formula; space group; theory; net magnetization [Bohr magnetons per atom]
NbCo2N2; C2/m, #12; r2SCAN+rVV10; 0.00